{"formula": "As substituting for Ge in the film of an amorphous Ti0.33(Si,Ge)0.67 contact on Si0.5Ge0.5 (site 1, 1 Ti and 4 Ge neighbors, sample 2)", "xc": "DFT (r2SCAN)", "volume increase due to the dopant [Å3]": 0.0308, "energy remaining after the dopant is removed [eV]": -0.00070, "unsigned residual change in volume following dopant removal [Å3]": 0.034}
{"formula": "O/Ti(0001) at +3% strain", "xc": "the mean of r²SCAN and BEEF-vdW", "energy of adsorption of oxygen at 1/4 ML surface coverage [eV]": -6.14, "differential O adsorption energy from 1/4 to 1/2 ML [eV]": -5.87, "energy cost of switching the first and second atomic layers with O on the surface [eV/atom]": 0.00}
{"formula": "Σ = 11 (113) boundary in rhodium with sulfur segregated to the large-volume substitutional site", "xc": "PET-MAD (a learned potential)", "per-defect segregation energy [eV]": -1.07, "excess free volume [Å]": 1.19}
{"formula": "sample 13 of the contact of amorphous Ti0.50(Si,Ge)0.50 on Si0.5Ge0.5 with Ge replaced by Ga at plane 5, site 3 (1 Ge and 3 Si neighbours)", "xc": "r²SCAN (VASP, relaxed, k points: 6)", "segregation energy with respect to a bulk site [eV]": -0.09, "change in electron Schottky barrier height [eV]": 0.582, "volume increase due to the dopant [Å3]": -1.55}
{"formula": "clean Σ9(221) boundary in copper", "xc": "PET-MAD (a learned potential)", "grain boundary formation energy [J/m²]": 0.876, "excess free volume [Å]": 0.253}
{"formula": "O adsorbed on monolayer Pd on Au(111) after exposure to 10 L of O2 at 450 K", "xc": "BEEF-vdW (VASP)", "differential adsorption energy of atomic oxygen at the coverage reached [eV]": -1.19, "average O adsorption energy [eV]": -1.17}
{"formula": "O adlayer on a monolayer Nb film on the Ta(110) substrate", "xc": "the mean of r²SCAN and BEEF-vdW", "energy of adsorption of oxygen at 1/4 ML surface coverage [eV]": -4.76, "differential O adsorption energy from 1/4 to 1/2 ML [eV]": -4.63, "energy cost of switching the first and second atomic layers with O on the surface [eV/atom]": 0.12}
{"formula": "phosphorus atom replacing silicon at film site 24, with 7 titanium and 2 silicon neighbours, in wide sample 6 of an amorphous Ti0.50Si0.50 contact to silicon", "xc": "DFT (r2SCAN)", "volume increase due to the dopant [Å3]": -1.82, "energy remaining after the dopant is removed [eV]": 0.00064, "unsigned residual change in volume following dopant removal [Å3]": 0.026}
{"formula": "Cs hop along O–Al–O (Al for Si⁴⁺, a-SiO2, model A, around site 79, θ(Si–O–Si) = 137°, 138°)", "xc": "r²SCAN (VASP, relaxed, repeats: 2x1x1)", "formation energy E_f relative to the atom in bulk crystalline Si [eV]": -11.56}
{"formula": "Cu Σ27(115) GB with S segregated to the large-volume substitutional site in the 2× supercell", "xc": "DFT (r2SCAN)", "per-defect segregation energy [eV]": -0.64, "grain boundary formation energy [J/m²]": 0.5, "excess free volume [Å]": 0.811}
{"formula": "B substituting for Si in atomic layer 2 of the interface between amorphous Ti0.50Si0.50 and Si (site 1, coordinated by 1 Ti and 4 Si, sample 11)", "xc": "DFT (r2SCAN)", "volume increase due to the dopant [Å3]": -15.5, "energy remaining after the dopant is removed [eV]": 0.00056, "unsigned residual change in volume following dopant removal [Å3]": 0.096}
{"formula": "Ga substituting for Si in atomic layer 1 of the interface between amorphous Co0.50Si0.50 and Si (site 2, coordinated by 3 Co and 4 Si, sample 1)", "xc": "r²SCAN (VASP, relaxed, k points: 4)", "segregation energy with respect to a bulk site [eV]": -0.62, "change in electron Schottky barrier height [eV]": 0.000, "volume increase due to the dopant [Å3]": 1.30}